Calculated properties

## InGa5Al2As8 in Cm
rSCAN results
calculated energy gap: 0.81 eV